compound & space group & functional & result \\
\hline
Eu$_{2}$YTaO$_{6}$ & #14 & r²SCAN & enthalpy of formation -3.4 eV atom⁻¹ \\
La$_{2}$CoAl$_{4}$Ge$_{2}$ & #139 & r²SCAN & lanthanum site moment 0.13 μ_B; cobalt site moment 0.07 μ_B \\
La$_{2}$OsAgC & #123 & r²SCAN & reflectivity for light of wavelength 450 nm 45 %; reflectivity for light of wavelength 550 nm 49 %; reflectivity for light of wavelength 633 nm 59 %; reflectivity for light of wavelength 650 nm 58 % \\
double perovskite Tb$_{2}$NiMnO$_{6}$ & - & r2SCAN+U & average volume of terbium atoms by Bader partitioning 13.1 Å³; average volume of nickel atoms by Bader partitioning 8.2 Å³; average volume of manganese atoms by Bader partitioning 6.5 Å³; average volume of oxygen atoms by Bader partitioning 11.3 Å³ \\
Mn$_{2}$Ni$_{3}$Si & #194 & r²SCAN & modulus of rigidity 104 GPa; tensile modulus 258 GPa; Poisson ratio (ν) 0.24; density 7.29 g cm⁻³; modulus of hydrostatic compression 167 GPa; A^U 0.10 \\
BaSr$_{3}$Mg$_{8}$ & #156 & r²SCAN & nearest-neighbour spacing d(Mg–Mg) 3.19 Å; first-neighbor distance r(Sr–Mg) 3.72 Å; first-neighbor distance r(Ba–Mg) 3.78 Å \\
VPd$_{4}$Cu & #47 & r²SCAN & mean net atomic charge of V from Bader analysis 1.17 e; mean net atomic charge of Pd from Bader analysis -0.36 e; mean net atomic charge of Cu from Bader analysis 0.26 e \\
LiAgIrF$_{6}$ & #15 & r²SCAN & onset of opposite-spin states below the top of the valence band 0.19 eV; energy separation between the spin-up and spin-down conduction band minima 2.46 eV \\
Ag$_{2}$(NH$_{3}$)(N$_{5}$)$_{2}$ & #14 & r2SCAN shifted to the HSE06 gap & refractive index extrapolated to infinite wavelength 1.74; electronic part of the relative permittivity (ε$_{el}$) 3.04; 589 nm refractive index 1.77; static electronic birefringence 0.137; birefringence (λ = 589 nm) 0.145; V-number 40 \\
Ca12MgAg6 & Im-3 & r²SCAN & number of 4d electrons per silver atom in filled states 9.9; silver 4d band centre (filled states only, Fermi level at zero) -5.15 eV \\
LiBaNb$_{2}$O$_{6}$F & #119 & r²SCAN & enthalpy of formation -3.1 eV atom⁻¹ \\
RbMgFeF$_{6}$ & #74 & r2SCAN+U & enthalpy of formation -3.2 eV atom⁻¹ \\
PtC$_{4}$O$_{2}$N$_{2}$H$_{10}$Cl$_{2}$ & #2 & r2SCAN+rVV10 & E$_{coh}$ (SOC) 4.00 eV atom⁻¹ \\
SrRhPdGa$_{2}$ & #119 & r²SCAN & number of 4d electrons per rhodium atom in filled states 8.5; rhodium 4d band centre (filled states only, Fermi level at zero) -2.38 eV; number of 4d electrons per palladium atom in filled states 9.3; palladium 4d band centre (filled states only, Fermi level at zero) -3.54 eV; number of 4s electrons per gallium atom in filled states 1.3; gallium 4s band centre (filled states only, Fermi level at zero) -6.56 eV \\
AgCu2PS4 & I-42m & r²SCAN & modulus of rigidity 25.6 GPa; tensile modulus 69.2 GPa; Poisson ratio (ν) 0.35; density 4.44 g cm⁻³; modulus of hydrostatic compression 78.1 GPa; A^U 0.69 \\
ZnWO$_{4}$ (zinc tungsten oxide) & #15 & r2SCAN+rVV10 & elastic modulus c$_{11}$ 281 GPa; elastic modulus c$_{12}$ 34.4 GPa; elastic modulus c$_{13}$ 103 GPa; elastic modulus c$_{22}$ 44.2 GPa; elastic modulus c$_{23}$ 28.7 GPa; elastic modulus c$_{33}$ 179 GPa \\
YMg7 & P-6m2 & r²SCAN & average volume of yttrium atoms by Bader partitioning 50.0 Å³; average volume of magnesium atoms by Bader partitioning 20.6 Å³ \\
Sc$_{5}$SbAs$_{4}$ & #87 & r²SCAN & cell volume per atom 21 A^3/atom \\
LiTmSiO4 & Pnma & r²SCAN & cell volume per atom 12 A^3/atom \\
Ba2HI2F & P-4m2 & r2SCAN+rVV10 & electron effective mass m* 0.54 m₀ \\
SrOsF$_{6}$ & #2 & r²SCAN & cell volume per atom 13 A^3/atom \\
YPd$_{8}$Ag$_{2}$ & #12 & r²SCAN & Drude plasma frequency 3.71 eV; Fermi velocity v$_{F}$ (rms) 3.73 ×10⁵ m/s; bulk resistivity × electron mean free path 16.3 ×10⁻¹⁶ Ω m²; smallest intraband plasma frequency 3.20 eV; maximum plasma frequency 3.94 eV; best-axis ρλ 13.8 ×10⁻¹⁶ Ω m² \\
NiPt$_{3}$ & #12 & r²SCAN & enthalpy of formation -0.1 eV atom⁻¹ \\
C$_{16}$H$_{14}$Cl$_{2}$O$_{3}$ & #4 & r2SCAN+rVV10 & electron effective mass m* 8.20 m₀ \\